Relaxed structures from a DFT study of the reaction Rh(CH2CHCH2)(CO)2* → Rh(CO)2* + CH2CHCH2* on Al/Rh-terminated RhAl(110) precovered with 2.0 CH3CH(CH2)CH3 per nm²

They can include metastable forms and reference structures, such as a clean host or a free molecule. Learned potentials proposed many of the starting structures, and made any amorphous part.

A slab (Al32C8H18Rh32), relaxed in rev-vdW-DF2 with the first 32 atoms held:
90
Lattice="10.3569 0 0 -3.4523 9.7646 0 0 0 25" pbc="T T F"
Rh 0.863 1.221 6
Al 3.452 1.221 6
Rh 6.042 1.221 6
Al 8.631 1.221 6
Al 0 3.662 6
Rh 2.589 3.662 6
Al 5.178 3.662 6
Rh 7.768 3.662 6
Rh -0.863 6.103 6
Al 1.726 6.103 6
Rh 4.315 6.103 6
Al 6.905 6.103 6
Al -1.726 8.544 6
Rh 0.863 8.544 6
Al 3.452 8.544 6
Rh 6.042 8.544 6
Al 0 0 8.114
Rh 2.589 0 8.114
Al 5.178 0 8.114
Rh 7.768 0 8.114
Rh -0.863 2.441 8.114
Al 1.726 2.441 8.114
Rh 4.315 2.441 8.114
Al 6.905 2.441 8.114
Al -1.726 4.882 8.114
Rh 0.863 4.882 8.114
Al 3.452 4.882 8.114
Rh 6.042 4.882 8.114
Rh -2.589 7.324 8.114
Al 0 7.324 8.114
Rh 2.589 7.324 8.114
Al 5.179 7.324 8.114
Rh 0.869 1.218 10.183
Al 3.451 1.225 10.241
Rh 6.053 1.211 10.176
Al -0.001 3.661 10.249
Rh 2.587 3.664 10.181
Rh 7.76 3.673 10.208
Rh -0.871 6.096 10.202
Al 1.719 6.099 10.244
Rh 4.322 6.092 10.198
Al 6.91 6.108 10.242
Al -1.727 8.549 10.249
Rh 0.862 8.546 10.185
Rh 6.018 8.566 10.18
Al 8.634 1.224 10.26
Al 5.175 3.668 10.265
Al 3.445 8.545 10.268
Rh 4.311 2.426 12.246
Rh 9.489 2.443 12.243
Rh 7.734 7.37 12.229
Rh 2.598 0.012 12.261
Al 6.88 2.425 12.335
Rh 0.848 4.888 12.254
Rh 6.023 4.97 12.305
Rh 2.567 7.309 12.255
Al -0.001 0.013 12.427
Al 5.173 0.008 12.41
Al 1.72 2.45 12.439
Al 3.435 4.864 12.425
Al -0.013 7.329 12.414
Al 5.151 7.376 12.357
Rh 4.307 9.758 12.386
Al -1.724 4.884 12.528
H 6.33 5.099 14.345
C 7.456 5.171 14.293
C 7.473 0.119 14.569
H 8.312 3.184 14.655
H 7.654 6.179 14.697
H 3.077 7.925 14.723
H 6.656 0.837 14.756
H 5.613 7.605 14.805
H 8.383 0.592 14.974
C 8.028 4.087 15.248
H -0.283 4.861 15.191
C 3.721 8.586 15.344
C 4.989 7.814 15.695
H 6.074 3.258 15.768
C -1.056 4.589 15.93
H 4.76 6.848 16.171
C 6.974 3.651 16.269
H 5.619 8.401 16.384
H 1.975 9.397 16.379
H -1.271 5.481 16.541
H -0.634 3.814 16.588
C 2.934 8.913 16.621
H 7.366 2.861 16.929
H 6.669 4.505 16.896
H 2.72 8.002 17.202
H 3.508 9.601 17.264
